Simulation summary

crystal  case  functional  remark  E_vac − E_CBM [eV]
MoW3Se6Te2  sheet, +1% uniaxial strain in its plane, at right angles to a shortest lattice vector  HSE06@PBE  doubtful  3.08